[GGA-PBEsol] Hf₅Sn₄ (No. 193), Sb_Sn (8-fold site), 1/16 substitution: density of states within about 0.4 eV of the Fermi level = 0.492 states/eV per atom
[GGA-PBEsol] IrAl₃ (No. 194), In_Ir, with 12.5% indium: density of states within about 0.4 eV of the Fermi level = 0.261 states/eV per atom
[rev-vdW-DF2] NbSe2 (P63/mmc), Ta substituting for Nb (site 1 of 2), 1 in 12: density of states within about 0.4 eV of the Fermi level = 0.644 states/eV per atom
[r²SCAN+SOC] Ta₆W₅Ru (No. 71), neutral Ru_W (site 3 of 3), periodic cell with 24 atoms: density of states within about 0.4 eV of the Fermi level = 0.479 states/eV per atom
[HISS] Mg₄Au₃In (No. 166), Mn_Mg (next to 5 Au, 3 In and 6 Mg), with 25% manganese: density of states within about 0.4 eV of the Fermi level = 0.256 states/eV per atom, spin polarisation near the Fermi level = -9.24 %, net spin moment of the cell = 4.365 μB, largest spin moment on one atom = 4.547 μB
[r2SCAN meta-GGA] Ti₄GaC₂Se (No. 187), substitutional vanadium impurity at the titanium site (site 2 of 2), 1/16 substitution: density of states within about 0.4 eV of the Fermi level = 0.335 states/eV per atom
[GGA-PBEsol] Ba5V5O14 (P-3m1), Ta substituting for V (site 2 of 3), 1 in 5: density of states within about 0.4 eV of the Fermi level = 0.353 states/eV per atom, spin polarisation near the Fermi level = 61.29 %, net spin moment of the cell = 4.997 μB, largest spin moment on one atom = 1.187 μB
[MGGAC] Sc8C5 (C2/m): density of states within about 0.4 eV of the Fermi level = 0.414 states/eV per atom
[HSEsol] Hf4SeS (P-6m2), neutral S vacancy, 24-atom cell: density of states within about 0.4 eV of the Fermi level = 0.403 states/eV per atom
[OFR2] Sr₃Nb₄O₁₂ (No. 204): density of states within about 0.4 eV of the Fermi level = 0.176 states/eV per atom
[BEEF-vdW] HfZrCTe (No. 164): density of states within about 0.4 eV of the Fermi level = 0.266 states/eV per atom
[GGA-PBEsol] Mg₂Pd₉In (No. 123): density of states within about 0.4 eV of the Fermi level = 0.835 states/eV per atom
[HSE06 hybrid DFT] Hf2GaC (P63/mmc), Zn substituting for Ga, 1 in 8: density of states within about 0.4 eV of the Fermi level = 0.271 states/eV per atom
[GGA-PBEsol] TiTa₂Si₂ (No. 127): density of states within about 0.4 eV of the Fermi level = 0.360 states/eV per atom
[HSE06 hybrid DFT] YHfGe (No. 129), neutral Va_Hf, periodic cell with 24 atoms: density of states within about 0.4 eV of the Fermi level = 0.602 states/eV per atom
[r2SCAN meta-GGA] Si₁₁C₃ (No. 8): density of states within about 0.4 eV of the Fermi level = 0.118 states/eV per atom
[GGA-PBEsol] Sc₃RuAg₂ (No. 123), neutral Va_Ru, periodic cell with 24 atoms: density of states within about 0.4 eV of the Fermi level = 0.825 states/eV per atom
[r2SCAN meta-GGA] Sr2Au4Ga3Al (P-4m2): density of states within about 0.4 eV of the Fermi level = 0.417 states/eV per atom
[HSE06 hybrid DFT] ScNiAl (P31m): density of states within about 0.4 eV of the Fermi level = 0.545 states/eV per atom
[r²SCAN+rVV10] Ti₁₃Si₃ (No. 25), neutral Va_Ti (site 7 of 9), periodic cell with 32 atoms: density of states within about 0.4 eV of the Fermi level = 1.020 states/eV per atom
[GGA-PBEsol] MoCrC2 (P63/mmc), Nb substituting for Cr, 1 in 8: density of states within about 0.4 eV of the Fermi level = 0.569 states/eV per atom
[MS-PBEl] MgLa₂Y (No. 119): density of states within about 0.4 eV of the Fermi level = 1.481 states/eV per atom
[r²SCAN+rVV10] beta-Ti₃Au, Ir_Au, 1/8 substitution: density of states within about 0.4 eV of the Fermi level = 1.031 states/eV per atom
[HSE06 hybrid DFT] Ta₅VCN₅ (No. 156), Sn_V, 1/4 substitution: density of states within about 0.4 eV of the Fermi level = 0.258 states/eV per atom